{"formula": "spinel Zr3N4", "case": "aluminum dopant on a zirconium site (4-fold site), Al doping level: 16.7%", "xc": "RPBE", "net spin moment of the cell [μB]": 0.968, "largest spin moment on one atom [μB]": 0.075}
{"formula": "Bi2 Mg1 Sn1", "sg": "R3m, No. 160", "xc": "SevenNet-l3i5 (machine-learned potential)", "bulk modulus [GPa]": 24}
{"formula": "Ag1 Ni2 Sn1", "sg": "R-3m, No. 166", "case": "copper dopant on a silver site, +1.6% equibiaxial strain parallel to (111), Cu doping level 25%", "xc": "WC", "density of states within about 0.4 eV of the Fermi level [states/eV per atom]": 0.630}
{"formula": "Ge4 Se1 Sn1 Te4", "sg": "R3m, No. 160", "case": "(11-20) surface, 6.3 Å thick", "xc": "DFT (PBEsol)", "electron affinity [eV]": 4.33}
{"formula": "Sn4SSe7", "sg": "Pm", "xc": "PBE+D3(BJ)", "volume [Å³ per atom]": 25.2}
{"formula": "AlN", "sg": "Fm-3m", "case": "C substituting for N, 12.5% C", "xc": "DFT (PBEsol)", "lattice constant a [Å]": 4.072, "mean distance from the doped site to its 6 nearest neighbours [Å]": 2.039, "change in volume per atom [%]": 2.055}
{"formula": "GaS", "case": "sheet", "xc": "DFT (PBEsol)", "lattice constant a [Å]": 3.586, "height between the outermost atoms [Å]": 4.653}
{"formula": "B2 C4 Li1", "sg": "Amm2, No. 38", "case": "(010) surface, 3.9 Å thick", "xc": "RPBE", "calculated band gap [eV]": 0.00}
{"formula": "Mg1 N2 Si1", "sg": "R3m, No. 160", "case": "(11-20) surface, 7.7 Å thick", "xc": "DFT (PBEsol)", "ionization energy [eV]": 4.84}
{"formula": "C3 Fe9 Ge1 In2", "sg": "P-3m1, No. 164", "xc": "MACE-MPA-0 (machine-learned potential)", "bulk modulus [GPa]": 212}
{"formula": "Al1 Au1 Te2", "sg": "R3m, No. 160", "case": "mercury dopant on an aluminum site, substitution level 1/7", "xc": "DFT (PBEsol)", "lattice constant a [Å]": 4.441, "lattice constant c [Å]": 21.31, "mean distance from the doped site to its 4 nearest neighbours [Å]": 2.893, "change in volume per atom [%]": 0.561}
{"formula": "rock-salt LiF", "case": "(110) surface, 21.3 Å thick", "xc": "DFT (PBE)", "electron affinity [eV]": 1.04, "measured": "LiF (Fm-3m): electron affinity = 1 eV (nanostructure, 15 nm nanocrystalline film on Si(001), not epitaxial, (e)"}